Simulation summary

With DFT (r2SCAN), we obtain for monoclinic GdLa15O24 [C2, No. 5] an elastic constant (C46) of -0.2 GPa. Calculations on Ni9InSn2 [P4/mmm] with DFT (r2SCAN) yield an elastic constant (C11) of 260 GPa, an elastic constant (C12) of 137 GPa, an elastic constant (C13) of 144 GPa, an elastic constant (C33) of 258 GPa, an elastic constant (C44) of 107 GPa and an elastic constant (C66) of 108 GPa. Calculations on Y8ZnP3Te4 [R-3m] with r2SCAN+rVV10 yield an elastic constant (C11) of 130 GPa, an elastic constant (C12) of 37.5 GPa, an elastic constant (C13) of 51.9 GPa, an elastic constant (C33) of 117 GPa, an elastic constant (C44) of 59.0 GPa and an elastic constant (C14) of -21.4 GPa. With DFT (r2SCAN), we obtain for orthorhombic Zn2Tm [Imma, No. 74] an elastic constant (C44) of 47.8 GPa, an elastic constant (C55) of 65.3 GPa and an elastic constant (C66) of 45.1 GPa. With DFT (r2SCAN), we obtain for triclinic Hf2ON2 [P1, No. 1] an elastic constant (C24) of -3.1 GPa, an elastic constant (C25) of -1.5 GPa, an elastic constant (C26) of -8.2 GPa, an elastic constant (C34) of -0.1 GPa, an elastic constant (C35) of 1.4 GPa and an elastic constant (C36) of 9.0 GPa. Calculations on (C6H8N4)Cl2 [C2/m] with r2SCAN+rVV10 yield an elastic constant (C46) of -8.6 GPa. With r2SCAN+rVV10, we obtain for monoclinic GeSiS3 [P21/c, No. 14] an elastic constant (C46) of -0.4 GPa. Calculations on rhombohedral V4Pd3CaO12 [R-3, No. 148] with r2SCAN+U yield an elastic constant (C11) of 350 GPa, an elastic constant (C12) of 147 GPa, an elastic constant (C13) of 168 GPa, an elastic constant (C33) of 364 GPa, an elastic constant (C44) of 114 GPa and an elastic constant (C14) of -13.5 GPa. Calculations on triclinic C2H2CuN3 [P-1, No. 2] with r2SCAN+rVV10 yield an elastic constant (C44) of 25.9 GPa, an elastic constant (C55) of 20.1 GPa, an elastic constant (C66) of 29.7 GPa, an elastic constant (C14) of -1.8 GPa, an elastic constant (C15) of 9.7 GPa and an elastic constant (C16) of -16.0 GPa. With DFT (r2SCAN), we obtain for CuNiRhS4 [Imma] an elastic constant (C44) of 49.7 GPa, an elastic constant (C55) of 49.1 GPa and an elastic constant (C66) of 42.4 GPa. Calculations on orthorhombic Co3CrV2 [Cmmm, No. 65] with DFT (r2SCAN) yield an elastic constant (C44) of 136 GPa, an elastic constant (C55) of 130 GPa and an elastic constant (C66) of 52.8 GPa. With DFT (r2SCAN), we obtain for orthorhombic NiSi2 (nickel disilicide) [Cmce, No. 64] an elastic constant (C44) of 87.5 GPa, an elastic constant (C55) of 74.3 GPa and an elastic constant (C66) of 69.9 GPa.